Calculated properties

HSE06+D3 predicts that VS<sub>2</sub>H in R3m (uniaxial strain ε = +2% along [1-100]) (remark: doubtful) has an electron effective mass of 0.92 electron masses.
HSE06 predicts that Rb<sub>3</sub>ErV<sub>2</sub>O<sub>8</sub> in P-3m1 (remark: not the ground state) has a theoretical band gap of 4.98 eV.
MACE-MPA-0 (machine-learned potential) gives TaTi<sub>2</sub> in P6<sub>3</sub>/mmc (remark: doubtful: it relaxed to a cell whose proportions differ from the given one's by over 8%) a lowest optical phonon at the zone centre (negative if imaginary) of -79.23 cm⁻¹.
r²SCAN predicts that Cd<sub>5</sub>Mg<sub>2</sub>Se<sub>2</sub>Te<sub>5</sub> in R3m has a volume of 32.8 Å³ per atom.